First-principles data

ordered Ga0.5Al0.5N (space group P3m1, #156), +2% biaxial strain in the (0001) plane by GLLB-SC => theoretical bandgap 3.59 eV